Computed values

amorphous In-Ga-Zn oxide (In:Ga:Zn = 3:2:1), O atom (of a hydroxyl; neighbours Ga at 1.93 Å (which has 5 O), In at 2.23 Å (6 O); H at 0.987 Å; 0.99 Å from the defect) at interstitial H (charge +1; as a hydroxyl; nearest metals Ga at 2.4 Å, In at 2.6 Å, Ga at 2.7 Å, Ga at 3.1 Å and Ga at 3.2 Å) by r2SCAN ΔSCF (remark: a learned potential made the glass; includes a lasting rearrangement of the glass; without the cell's charged background, about 0.2 eV higher per unit of positive charge) -> core-level O 1s binding-energy shift (relative to its element's mean in the defect-free film) 1.31 eV
reaction ScCp2Cl* → ScCp2* + Cl* on Al/Sc-terminated Al3Sc(111) precovered with 15.3 Al per nm², cell cross-section 2.03 nm^2 by harmonic transition-state theory on r2SCAN+rVV10//rev-vdW-DF2 (remark: the same calculation in rev-vdW-DF2 missed its lab check on clean surfaces' barriers; the surface itself rearranges; the layer rearranges into a higher form than its reference, and a lower one may exist; only an estimate, as no saddle converged; may be too fast, as any rise to the separated fragments isn't counted) -> log10 of the forward rate constant in s⁻¹ (200 °C) 4.1, log10 of the forward rate constant in s⁻¹ (300 °C) 5.6, log10 of the forward rate constant in s⁻¹ (400 °C) 6.6, log10 of the reaction probability per collision from the gas (300 °C) 0.0
CH3 adsorbed on Ir(211) precovered with 1.6 (EtCp) per nm², 1.82 nm² cell by rev-vdW-DF2 -> net Bader charge on the adsorbate -0.20 e, work function change on adsorption -0.10 eV, highest harmonic wavenumber of the adsorbate 3004 cm-1
gallium phosphide, Pd-on-Ga substitution, charge-state-specific ground-state geometry by HSE06 hybrid DFT (remark: the spin is unsure; not checked against measurements) -> lowest principal value of the elastic dipole (positive if it expands the crystal) (charge -1, Fermi level at the valence band top) -3.6 eV, middle principal value of the elastic dipole (positive if it expands the crystal) (charge -1, Fermi level at the valence band top) -2.9 eV, highest principal value of the elastic dipole (positive if it expands the crystal) (charge -1, Fermi level at the valence band top) 4.4 eV
amorphous In-Ga-Zn oxide (In:Ga:Zn = 2:3:1), O atom (neighbours Ga at 1.88 Å (which has 5 O), Ga at 1.89 Å (5 O), In at 2.21 Å (6 O)), defect-free, quenched sample 6, 1 eV broadening, energy scale calibrated to ZnO's measured peak by r2SCAN with half a core hole (remark: such values missed their lab check; a learned potential made the glass) -> onset of the O K-edge absorption (where the cross-section reaches 0.25 Mb) 532.34 eV, centroid of the O K-edge absorption (over 528 to 548 eV) 538.98 eV, peak energy of the O K-edge absorption (1st of 3 peaks) 534.5 eV, peak energy of the O K-edge absorption (2nd of 3 peaks) 537.1 eV, peak energy of the O K-edge absorption (3rd of 3 peaks) 540.7 eV
wurtzite GaN (P63mc), interstitial Mo, charge +1, spin 1/2, about C3v symmetry, nucleus: N with 4 Ga at 1.92 to 2.20 Å and 1 Mo at 2.25 Å, 2.25 Å from the atom with the most spin, mean of 3 alike by PBEsol on HSE06 geometries -> isotropic ¹⁴N hyperfine coupling a 0.65 MHz, axial ¹⁴N hyperfine coupling b (A∥ = a + 2b) 2.25 MHz, quadrupole coupling eQVzz/h of ¹⁴N 0.72 MHz, net spin on the atom (in its Voronoi cell) 0.051 electrons
CdMg$_{3}$Te$_{4}$ (P-43m), Na-on-Cd substitution, alloy with an ordered atomic arrangement by HSE06 hybrid DFT (remark: not converged with the cell's size; a lower state may be missing; a charge may not be stable; not checked against measurements) -> emission width at 300 K (electron capture at charge 0) 0.35 eV
beta-silicon carbide, interstitial N, total magnetic moment 0 μB for q = +1 and 1 μB for q = 0 by DD-r2SCAN (remark: the spin is unsure; a lower electronic state was found; such values missed their lab check) -> emission width at 0 K (electron capture at charge +1) 0.49 eV, emission width at 0 K (hole capture at charge 0) 0.43 eV
the aqueous equilibrium [Hg(C2H5NO2)(OH)]⁺ + C2H4NO2⁻ + H2O ⇌ [Hg(C2H4NO2)2(H2O)2], ligand, in any protonation state: glycinate by DLPNO-CCSD(T)/CBS//B3LYP-D4 plus ωB97M-V/SMD solvation with no outer waters (remark: the same calculation in ωB97M-V/SMD missed its lab check; the method's mean absolute error on like measurements is 9.5 log units) -> log10 of the binding constant at 25 °C 8.8
a-InZnO (In:Zn = 1:2), O atom (bonded to 2 In and 2 Zn; 2.86 Å from the defect) at an O vacancy holding two H (charge 0; as two H on metals; the missing O was bonded to 1 In and 3 Zn; nearest metals Zn at 1.9 Å, Zn at 2.0 Å, In at 2.1 Å, Zn at 2.7 Å and Zn at 2.9 Å) by r2SCAN meta-GGA (remark: not checked against measurements; a learned potential made the glass; with the core hole its sign may differ) -> initial-state O 1s binding-energy shift (relative to its element's mean in the defect-free film) 0.24 eV, initial-state O 1s binding-energy shift (relative to the same atom without the defect) 0.09 eV
amorphous In-Ga oxide (In:Ga = 1:2), Ga atom (bonded to 4 O and 1 H; to 5 O without the defect; 1.87 Å from the defect) at an O vacancy holding one H (charge +1; as H on metal; the missing O was bonded to 1 In and 3 Ga; nearest metals Ga at 1.9 Å, Ga at 1.9 Å, Ga at 2.2 Å, In at 2.3 Å and Ga at 3.4 Å) by r2SCAN meta-GGA (remark: not checked against measurements; a learned potential made the glass; without the cell's charged background, about 0.2 eV higher per unit of positive charge; with the core hole its sign may differ) -> initial-state Ga 1s binding-energy shift (relative to its element's mean in the defect-free film) 0.36 eV, initial-state Ga 1s binding-energy shift (relative to the same atom without the defect) 0.66 eV
monoclinic HfO$_{2}$(-111) after fluorination to a coverage of 18.3 F/nm², one impact of a neutral 25 eV Ne atom, normal incidence at 0 K, aimed 0.1 Å off the highest Hf, the path missing an F 1.8 Å above the top by 0.54 Å and a top-level Hf by 0.10 Å, when the force on the projectile is largest by r2SCAN molecular dynamics (remark: one trajectory, not a mean) -> force on the projectile 42.7 eV/Å, distance from the projectile to the nearest F atom 1.30 Å, depth of the projectile (below the host's highest atom, negative above it) -2.72 Å, kinetic energy of the projectile 8.51 eV
a-GaZnO (Ga:Zn = 1:2), O atom (bonded to 1 Ga and 3 Zn; 3.94 Å from the defect) at interstitial H (charge -1; as a hydroxyl; nearest metals Ga at 2.3 Å, Ga at 2.5 Å, Ga at 2.5 Å, Zn at 3.0 Å and Zn at 3.5 Å) by HSE06 on r2SCAN geometries (remark: such values missed their lab check; a learned potential made the glass; metals trap two of the electrons, and in HSE06 such forms are almost never as stable as charge +1) -> quadrupole coupling C_Q of ¹⁷O -2.82 MHz
monoclinic ZrO2 (P21/c), Pd on Zr's site, net spin 0 μB at charge -2 and 1 μB at charge -3 by DD-r2SCAN (remark: the host also self-traps holes; such barriers missed their lab check, and real ones can be far lower) -> classical capture barrier from the configuration-coordinate curves (hole capture at charge -3) 2.14 eV, Marcus capture barrier (hole capture at charge -3) 1.87 eV
the gas-phase protolysis AlF3 + CH3C(O)OH → Al(CH3C(O)O)F2 + HF by ωB97M-V//ωB97X-D3(BJ) -> Eckart tunneling factor at the highest transition state (100 °C) 1, Eckart tunneling factor at the highest transition state (200 °C) 1, Eckart tunneling factor at the highest transition state (300 °C) 1, Eckart tunneling factor at the highest transition state (400 °C) 1
cubic indium oxide, complex of a Mg-on-In substitution and a Ge-on-In substitution, charge-state-specific ground-state geometry by r2SCAN meta-GGA (remark: not checked against measurements) -> lowest principal value of the elastic dipole (positive if it expands the crystal) (charge 0) -17.9 eV, middle principal value of the elastic dipole (positive if it expands the crystal) (charge 0) -16.5 eV, highest principal value of the elastic dipole (positive if it expands the crystal) (charge 0) -13.4 eV